[r²SCAN+U] Y24Cu7FeO48 (P-1): volume = 12.9 Å3/atom
[r²SCAN] Li₂Sm₂Zn₁₅ (R3̄m, no. 166): volume = 15.8 Å3/atom
[r²SCAN] Tl₂Ir₂O₇ (thallium iridate) (Fd3̄m, no. 227): formation energy per atom = -0.93 eV per atom
[r²SCAN] (201)-oriented Au₃Zn surface (Cmce, no. 64) (remark: on (201), O next to Zn, H to Au): activation barrier Ea for H₂O(ads) dissociation calculated with the r2SCAN functional = 1.26 eV, H₂O dissociation barrier starting from the gas-phase molecule at the r2SCAN level = 0.73 eV, r2SCAN transition-state energy for H₂O dissociation = 0.728 eV